Q: What does r2SCAN+rVV10 give for the reaction [C2H6N]* + Ru(tmm)(CO)3 → [C2H6N]Ru(tmm)(CO)2* + CO (Ru(tmm)(CO)3 = tricarbonyl(trimethylenemethane)ruthenium) at a full inhibitor layer of (dimethylamino)trimethylsilane (bound by SiMe3(NMe2) → SiC3H9* + C2H6N*; 0.7 per nm²) on dehydrated amorphous SiO2 with 1.4 free OH groups per nm² and strained, exposed Si atoms (1.45 nm² supercell) (remark: an unconfirmed saddle; one patch of a glass that a learned potential made; the slab has a lower form)?
A: The Bader charge of the reacting N atom at the transition state is -1.57 e, the Bader charge of the reacting Ru atom at the transition state is 0.81 e and the Bader charge of the reacting C atom at the transition state is 1.16 e.